With ωB97X-D3(BJ), we obtain for gaseous CuCp(C2Me2)⁺ (doublet, cation of: (2-butyne)(cyclopentadienyl)copper) a ZPVE of 4.594 eV.